Formula & Symmetry & System & Theory & Remark & Result \\
\hline
lanthanum cadmium copper silicide La$_{2}$CdCuSi$_{2}$ & P$\bar{6}$m2 & - & HSE & - & density of states within about 0.2 eV of the Fermi level 0.562 states/eV per atom \\
intermetallic Pt$_{2}$Cu$_{5}$Ni & I4/mmm & +2% biaxial strain in (100), no Poisson relaxation & BEEF-vdW & doubtful: the average over energy may be far from the value at the Fermi level itself, and can even change the other way & density of states within about 0.2 eV of the Fermi level 0.738 states/eV per atom \\
W$_{3}$Nb$_{2}$C$_{2}$N$_{3}$ & P3m1 & - & r2SCAN+SOC & - & density of states within about 0.2 eV of the Fermi level 0.199 states/eV per atom \\
molybdenum phosphide MoP & P$\bar{6}$m2 & under +0.75% shear between [11$\bar{2}$0] and [1$\bar{1}$00] & HSE & - & density of states within about 0.2 eV of the Fermi level 0.290 states/eV per atom; mean Fermi velocity 7.842 10⁵ m/s; energy relative to the unstrained cell 0.327 meV/atom; shear stress 0.995 GPa \\
Y2GaGe & Amm2 & - & PBEsol+SOC & - & density of states within about 0.2 eV of the Fermi level 0.665 states/eV per atom; mean Fermi velocity 3.380 10⁵ m/s \\
NbCr3 & Immm & on the lattice of VCr3 & TM & - & density of states within about 0.2 eV of the Fermi level 0.571 states/eV per atom; mean Fermi velocity 5.595 10⁵ m/s \\
A15 PtNb$_{3}$ & - & - & TM & - & density of states within about 0.2 eV of the Fermi level 1.291 states/eV per atom \\
MgHg3O4 & I4/mmm & - & LDA & - & density of states within about 0.2 eV of the Fermi level 0.106 states/eV per atom \\
intermetallic ZnScZr$_{2}$ & P4mm & in the MgScZr$_{2}$ lattice & r²SCAN & - & density of states within about 0.2 eV of the Fermi level 1.180 states/eV per atom; mean Fermi velocity 2.018 10⁵ m/s; Drude plasma energy (mean over directions) 2.791 eV; Drude plasma energy (in the basal plane) 3.112 eV; Drude plasma energy (along c) 1.999 eV; resistivity times mean free path, ρλ (mean over directions) 17.03 10⁻¹⁶ Ω m² \\
B31 NiSi & - & - & rev-vdW-DF2 & - & density of states within about 0.2 eV of the Fermi level 0.281 states/eV per atom \\
lanthanum titanium gallium carbide LaTi$_{2}$GaC & P4/mmm & - & HSE & doubtful: the cells may be in different spin or electronic states, so their differences needn't come from the stated change & density of states within about 0.2 eV of the Fermi level 0.480 states/eV per atom \\
TaMoSi & Fmmm & - & r²SCAN & - & density of states within about 0.2 eV of the Fermi level 0.752 states/eV per atom; Drude plasma energy (mean over directions) 3.896 eV; resistivity times mean free path, ρλ (mean over directions) 11.27 10⁻¹⁶ Ω m² \\
rhombohedral MoB$_{2}$ & - & - & LDA (VWN) & - & density of states within about 0.2 eV of the Fermi level 0.314 states/eV per atom \\
Zn$_{2}$MnBa$_{2}$Sb$_{2}$O$_{2}$ & I4/mmm & - & optB88-vdW & - & density of states within about 0.2 eV of the Fermi level 0.207 states/eV per atom; spin polarisation near the Fermi level -59.23 %; largest spin moment on one atom 4.237 μB \\
Ti2GaAl & Fm-3m & on the lattice of Sc2GaAl & MS-B86bl & - & density of states within about 0.2 eV of the Fermi level 1.043 states/eV per atom; mean Fermi velocity 2.939 10⁵ m/s; spin polarisation near the Fermi level 36.22 %; largest spin moment on one atom 0.688 μB \\
intermetallic Hf$_{2}$Co & I4/mcm & - & LAK & - & density of states within about 0.2 eV of the Fermi level 0.935 states/eV per atom \\
Ti$_{2}$SSe$_{3}$ & Pm & under uniaxial strain of -1.5% in the [100] direction & LDA & - & density of states within about 0.2 eV of the Fermi level 0.294 states/eV per atom \\
scandium oxide Sc$_{2}$O & P$\bar{3}$m1 & - & rMS-RPBEl & - & density of states within about 0.2 eV of the Fermi level 0.956 states/eV per atom; mean Fermi velocity 2.604 10⁵ m/s \\
In$_{5}$N$_{2}$PAs$_{2}$ & R3m & +0.8% equibiaxial strain in (0001) & HISS & - & density of states within about 0.2 eV of the Fermi level 0.051 states/eV per atom; energy relative to the unstrained cell 1.337 meV/atom; mean in-plane stress, positive in tension 1.235 GPa \\
intermetallic Nb$_{3}$Sc$_{2}$Zn & P4/mmm & in the Zr$_{3}$Sc$_{2}$Zn lattice & LDA (VWN) & - & density of states within about 0.2 eV of the Fermi level 1.220 states/eV per atom \\
Sn$_{5}$Si$_{3}$C$_{2}$ & R3m & - & LDA & - & density of states within about 0.2 eV of the Fermi level 0.475 states/eV per atom \\
intermetallic Ti$_{4}$NiPd & Cmmm & - & HSE & - & density of states within about 0.2 eV of the Fermi level 0.508 states/eV per atom; shear modulus (Hill average) 68.56 GPa; Young's modulus (Hill average) 179.4 GPa; Poisson's ratio (Hill average) 0.308; longitudinal speed of sound in a polycrystal 6.167 km/s; transverse speed of sound in a polycrystal 3.247 km/s \\
intermetallic Ta$_{3}$Nb$_{4}$ & I4/mmm & -0.8% equibiaxial strain in (001) & GGA-PBEsol & - & density of states within about 0.2 eV of the Fermi level 1.455 states/eV per atom; energy relative to the unstrained cell 1.294 meV/atom; mean in-plane stress, positive in tension -1.722 GPa \\
MgLaPtGe2 & I-4m2 & - & WC & - & density of states within about 0.2 eV of the Fermi level 0.249 states/eV per atom \\
titanium palladium germanide TiPdGe & P$\bar{6}$2m & under uniaxial strain of -1% in the [11$\bar{2}$0] direction & r²SCAN & - & density of states within about 0.2 eV of the Fermi level 0.513 states/eV per atom; energy relative to the unstrained cell 0.870 meV/atom; uniaxial stress, positive in tension -1.584 GPa \\
intermetallic TaPd$_{2}$ & Cmcm & - & r2SCAN-L & doubtful & density of states within about 0.2 eV of the Fermi level 0.522 states/eV per atom \\
PtV$_{2}$S$_{2}$Se$_{4}$ & P3m1 & - & HSE & - & density of states within about 0.2 eV of the Fermi level 0.234 states/eV per atom; spin polarisation near the Fermi level 52.94 %; largest spin moment on one atom 1.690 μB \\
BaMgZn & P4/nmm & on the lattice of BaMgAu & GGA-PBEsol & doubtful: the average over energy may be far from the value at the Fermi level itself, and can even change the other way & density of states within about 0.2 eV of the Fermi level 0.752 states/eV per atom \\
intermetallic V$_{3}$Pt$_{5}$ & Amm2 & - & r²SCAN & - & density of states within about 0.2 eV of the Fermi level 0.944 states/eV per atom \\
SnSi4C & Imm2 & at 8 GPa & GGA-PBEsol & - & density of states within about 0.2 eV of the Fermi level 0.226 states/eV per atom \\
TiVSiC$_{3}$ & P3m1 & - & BEEF-vdW & - & density of states within about 0.2 eV of the Fermi level 0.452 states/eV per atom \\
V6WPt & I4/mmm & - & r2SCAN-L & - & density of states within about 0.2 eV of the Fermi level 0.718 states/eV per atom \\